Crystal; Symmetry; Functional; Direct absorption edge (α = 1 μm⁻¹) [eV]; Calculated absorption onset relative to the band gap [eV]; Direct absorption edge (α = 10 μm⁻¹) [eV]; α at 589 nm (direct transitions only) [per μm]; Theoretical maximum power conversion efficiency of a 0.5 μm thick solar cell from direct absorption [%]
C4H18N2O9P2Zn; P-1; r²SCAN+rVV10 shifted to the HSE06 gap; 7.33; 0.50; 8.32; 0.00; 0.0